{"compound": "isolated slab with 8 metal-atom layers built from bulk ferroelectric Pca21 HfO2 in the (011) orientation", "system": "polar axis ∥ c, double-sided H2O adsorption at 1 per 37 Å² per face", "method": "r2SCAN+rVV10", "remark": "not checked against measurements", "interlayer spacing between cation layers 7 and 8 (numbered from the positively polarized surface) [Å]": 1.584}
{"compound": "freestanding Hf0.5Zr0.5O2 membrane with (100) faces and 12 cation layers, derived from the tetragonal P42/nmc polymorph", "system": "bare slab with cations ordered in alternating Hf and Zr planes, Miller indices for a 3.6 × 3.6 × 5.2 Å cell", "method": "r2SCAN+rVV10", "remark": "not checked against measurements; it may have no barrier to the lower form; only metastable", "separation of cation layers 7 and 8 (layer 1 at the face with the higher vacuum level) [Å]": 1.618, "separation of cation layers 8 and 9 (layer 1 at the face with the higher vacuum level) [Å]": 2.084, "separation of cation layers 9 and 10 (layer 1 at the face with the higher vacuum level) [Å]": 1.442, "separation of cation layers 10 and 11 (layer 1 at the face with the higher vacuum level) [Å]": 2.396, "separation of cation layers 11 and 12 (layer 1 at the face with the higher vacuum level) [Å]": 1.195}
{"compound": "a free-standing (101) film of 8 cation layers cut from polar orthorhombic (Pca21) ZrO2", "system": "polar axis c, with 2 H2O taken up on each face per 37 Å² cell", "method": "r2SCAN+rVV10", "remark": "not checked against measurements; it may have no barrier to the lower form; only metastable", "interlayer spacing between cation layers 7 and 8 (numbered from the positively polarized surface) [Å]": 1.727}